Computed values

According to PBE, BeBaPH (space group P3m1) has a cell volume per atom of 17.3 Å3/atom.

According to r²SCAN+U, MgMn2ReO6 (space group R3) has a cell volume per atom of 11.0 Å3/atom.

At the PBE level, CoOsO4 (space group I-4) shows a cell volume per atom of 19.8 Å3/atom.

At the PBE level, LuPbCsF₆ (space group Pc) shows a cell volume per atom of 21.5 Å3/atom.

At the r2SCAN level, NaKS (space group Pnma) shows a cell volume per atom of 24.9 Å3/atom.

At the r²SCAN+rVV10 level, Rh2MnAl (space group Fm-3m) shows a cell volume per atom of 13.5 Å3/atom.

At the r²SCAN+rVV10 level, ZnCdRbSb₂ (space group Cmme) shows a cell volume per atom of 30.3 Å3/atom.

According to r²SCAN+rVV10, Ba₂P₂PoS₅ (space group P1̄) has a cell volume per atom of 27.6 Å3/atom.